Calculated properties

* CuGeSe2 (P4mm): rVV10 formation energy from the elements 0.00 eV atom⁻¹ [experiment: CuGeSe2 (phase not stated): formation enthalpy = -129 kJ/mol, or -0.334 eV/atom (298 K, EMF)]
* ZnTiCTe (R3m, no. 160): GGA-PBE formation energy from the elements 0.24 eV atom⁻¹
* barium molybdenum oxide Ba₃Mo₂O₇ (I4/mmm, no. 139): vdW-DF-cx formation energy from the elements -2.78 eV atom⁻¹
* NaAuSe (P4/nmm): LAK (remark: doubtful: the cell isn't fully relaxed) formation energy from the elements -0.53 eV atom⁻¹
* intermetallic RhCo₄Al₇ (Pmmm, no. 47): GGA-PBE formation energy from the elements -0.35 eV atom⁻¹
* ordered Sc₀.₆₂₅Al₀.₃₇₅N (P2/m, no. 10), Pm-ordered, unlike-pair fraction 54%: MACE-MPA-0 (machine-learned potential) formation energy from the elements -1.57 eV atom⁻¹
* YSi₂TaO₈ (I4̄m2, no. 119): GGA-PBE formation energy from the elements -2.96 eV atom⁻¹
* ordered SnS₀.₂SeTe₀.₈ (P3m1, no. 156): PBE+D3(BJ) formation energy from the elements -0.25 eV atom⁻¹
* AlNb2 (P63/mmc): MACE-MPA-0 (machine-learned potential) formation energy from the elements -0.18 eV atom⁻¹
* RbGeBrI2 (Cm): GGA-PBE formation energy from the elements -1.04 eV atom⁻¹
* MoSeO6 (Pmn21): rev-vdW-DF2 formation energy from the elements -1.12 eV atom⁻¹
* CaCu5-type LaNi₅ (P6/mmm, no. 191): GGA-PBEsol formation energy from the elements -0.27 eV atom⁻¹ [experiment: formation enthalpy = -157.8 kJ/mol (298 K, direct reaction calorimetry)]
* SbFeO₃ (R3c, no. 161): GGA-PBEsol formation energy from the elements -1.28 eV atom⁻¹
* PtZnGe2 (P-3m1): r²SCAN formation energy from the elements -0.18 eV atom⁻¹
* intermetallic Hf₂MnGa₃ (Pbcm, no. 57): GGA-PBE formation energy from the elements -0.27 eV atom⁻¹
* HfPtSi (F-43m): GGA-PBE formation energy from the elements -1.02 eV atom⁻¹
* In3Ga3AlP7 (R3m): GGA-PBE formation energy from the elements -0.34 eV atom⁻¹
* SiZr₂NbO₈ (P4̄m2, no. 115): GGA-PBEsol formation energy from the elements -2.83 eV atom⁻¹
* InSb-I: PBEsol+D3(BJ) formation energy from the elements 0.00 eV atom⁻¹ [experiment: formation enthalpy = -30.5 kJ/mol, or -0.158 eV/atom (298.15 K)]
* ordered AgTa₀.₅Nb₀.₅O₃ (C2, no. 5): GGA-PBE formation energy from the elements -1.95 eV atom⁻¹
* Hf2ZrGeO8 (P2): revTPSS (remark: doubtful: it includes the strain energy of another functional's geometry) formation energy from the elements -2.99 eV atom⁻¹
* Sr₂ZrGeO₆ (Fm3̄m, no. 225): r²SCAN formation energy from the elements -3.10 eV atom⁻¹
* ordered Hf₀.₂₅Zr₀.₂₅Ti₀.₅Si₂ (Amm2, no. 38): PET-MAD-S 1.6 (machine-learned potential) formation energy from the elements -0.57 eV atom⁻¹
* magnesium aluminum gallium oxide Mg₃AlGaO₆ (R3m, no. 160): SevenNet-l3i5 (machine-learned potential) formation energy from the elements -2.46 eV atom⁻¹